{"formula": "bixbyite In2O3", "sg": "Ia-3", "case": "Br on O's site, in its lowest form at each charge", "xc": "r2SCAN", "remark": "not checked against measurements", "relaxation volume for q = +2, EF at the VBM [Å^3]": 17.7, "defect relaxation volume in charge state +2 at EF = E_CBM [Å^3]": 28.5}